Calculated properties

Compound, Case, Functional, Work function φ [eV]
NbW3O8, 2D form, PBE, 7.29